Simulation summary

Q: What does LDA on r2SCAN+rVV10 geometries give for a free-standing (101) film of 5 cation layers cut from tetragonal (P42/nmc) HfO2 (indexed on a 3.6 × 3.6 × 5.2 Å cell, with 4 H2O taken up on each face per 45 Å² cell) (remark: the same calculation in r2SCAN+rVV10 missed its lab check; it may have no barrier to the lower form; only metastable)?
A: The E_surf (mean of both faces, relative to the crystal and free H2O at 0 K) is -0.78 J m-2 and the [E(slab + n H2O) − E(bare slab) − n E(H2O)]/n is -1.571 eV.